Calculated properties

Formula, System, Method, Remark, Nearest-neighbor distance from the molecule's O to surface Si [Å], Precursor Ru height above the top non-hydrogen atom of the undisturbed layer [Å], net Bader charge on the adsorbed molecule [e]
non-crystalline SiO₂ with 4.1 surface OH groups per square nanometer, "tricarbonyl(1,3-cyclohexadiene)ruthenium adsorbed on a full inhibitor layer of (dimethylamino)trimethylsilane (bound by SiMe3(NMe2) + H* → SiC3H9* + C2H7N; 2.8 per nm²), 1.45 nm² cell", r2SCAN+rVV10, one patch of a glass that a learned potential made; the slab has a lower form, 3.41, 1.2, -0.02